Calculated properties

formula & case & method & remark & result \\
\hline
anatase polymorph of TiO$_{2}$ with substitution of 1 Ti by Gd and 1 O by F in every 16 formula units & lowest-energy configuration found, zero stress, space group Pm, axes of the ideal anatase cell with a ≤ b & PBEsol on r2SCAN+rVV10 geometries & not checked against measurements; functionals give different space groups & mean Born effective charge Z*$_{aa}$ of Ti 6.29 e; site-averaged b-axis Born effective charge of titanium 6.39 e; average dynamical effective charge of titanium in the c direction 5.59 e; mean Born effective charge Z*$_{aa}$ of Gd 3.73 e; site-averaged b-axis Born effective charge of gadolinium 4.63 e; average dynamical effective charge of gadolinium in the c direction 4.29 e \\
TiO$_{2}$/SiO$_{2}$ superlattice (anatase structure, (100) orientation) & 2 and 1 cation planes in turn, stress-free, space group P1, the ideal anatase cell's axes & PBEsol on r2SCAN+rVV10 geometries & not checked against measurements & mean Born effective charge Z*$_{aa}$ of Ti 5.67 e; site-averaged b-axis Born effective charge of titanium 6.34 e; average dynamical effective charge of titanium in the c direction 5.29 e; mean Born effective charge Z*$_{aa}$ of Si 4.53 e; site-averaged b-axis Born effective charge of silicon 3.59 e; average dynamical effective charge of silicon in the c direction 3.61 e \\
rutile TiO2 with 2 W for Ti and 1 Ti vacancy in 16 formula units & lowest arrangement found, stress-free, space group Fmmm, the ideal rutile cell's axes a ≤ b & PBEsol on r2SCAN+rVV10 geometries & not checked against measurements & mean Born effective charge Z*$_{aa}$ of Ti 6.16 e; site-averaged b-axis Born effective charge of titanium 6.16 e; average dynamical effective charge of titanium in the c direction 7.45 e; mean Born effective charge Z*$_{aa}$ of W 8.50 e; site-averaged b-axis Born effective charge of tungsten 8.50 e; average dynamical effective charge of tungsten in the c direction 6.08 e \\
anatase TiO$_{2}$:B,Ta (1 B and 1 Ta at Ti sites, 16-formula-unit cell) & space group P1, fully optimized lattice, most stable atomic arrangement found, axes referred to ideal anatase with a ≤ b & PBEsol on r2SCAN+rVV10 geometries & not checked against measurements & mean Born effective charge Z*$_{aa}$ of Ti 6.23 e; site-averaged b-axis Born effective charge of titanium 6.38 e; average dynamical effective charge of titanium in the c direction 5.59 e; mean Born effective charge Z*$_{aa}$ of Ta 6.87 e; site-averaged b-axis Born effective charge of tantalum 8.38 e; average dynamical effective charge of tantalum in the c direction 6.55 e \\